RhTaO4 in Cmmm, orthorhombic; r2SCAN; elastic constant (C44) 64.8 GPa; elastic constant (C55) 145 GPa; elastic constant (C66) 15.1 GPa